DFT results

| formula | case | functional | remark | result |
|---|---|---|---|---|
| near-interface O vacancy with 2 N substituted for 2 O beside it, for amorphous HfO₂ on amorphous SiO₂ | 1.2 Å into the amorphous HfO2 from interface 1 | HISS | one site in one model; involves a charge at which two N have bonded as N2 or its anion; the defect moves or rebonds away from this site; an unsure charge correction; the same calculation in HSE06 missed its lab check | (+6/+5) charge transition level above the VBM of amorphous HfO₂ 2.09 eV |
| an O vacancy with added 2 F near the interface of amorphous HfO2 on amorphous Al2O3 | 0.1 Å into the amorphous Al2O3 from interface 1 | HSE06 | one site in one model; a metastable level; includes a wider rearrangement of the stack; its depth differs with its charge; this method missed its lab check | (+1/0) charge transition level above the VBM of amorphous HfO₂ 1.11 eV |